Computed values

| formula | space group | system | method | result |
|---|---|---|---|---|
| ordered FeSi0.5Ge0.5 | P4/mmm | - | PET-OMat-S (machine-learned potential) | volume per atom 11 Å³/atom |
| ordered In0.25Ga0.75As | Pmm2 | - | DFT (LDA) | formation enthalpy -0.3 eV per atom |
| Hf2MoN6Ti3 | P-3m1 | - | r2SCAN+rVV10 | formation enthalpy -1.7 eV per atom |
| CuNb2Sb3 | P-4m2 | uniaxially strained by -0.75% along [001] | hybrid DFT (HSE06) | average DOS within approximately ±0.2 eV of the Fermi level 0.443 states/eV per atom; strain energy Es 0.562 meV/atom; uniaxial stress σ (positive in tension) -1.582 GPa |
| AlO4Sb | Cmcm | - | DFT (r2SCAN) | frequency of the lowest Γ-point optical mode (negative values denote imaginary frequencies) 97.54 cm-1; lattice thermal conductivity at 300 K, averaged over x, y and z 9.196 W/mK; direction-averaged lattice contribution to the thermal conductivity at 300 K with every element isotopically pure 9.221 W/mK |
| SrHfCuAs2 | I-4m2 | - | PBEsol+SOC | average DOS within approximately ±0.2 eV of the Fermi level 0.717 states/eV per atom |
| Al5NiY3 | P-62m | - | SCAN | formation enthalpy -0.6 eV per atom |
| CaScSe2 | P4/mmm | - | DFT (LDA) | frequency of the lowest Γ-point optical mode (negative values denote imaginary frequencies) 91.88 cm-1 |